DFT results

Calculations on AlSe (R3m) with AFQMC on cohesion (with the RPA's size correction) yield a cohesive energy by AFQMC of 3.99 eV per atom and a share of the cohesive energy that comes from correlation of 36 %.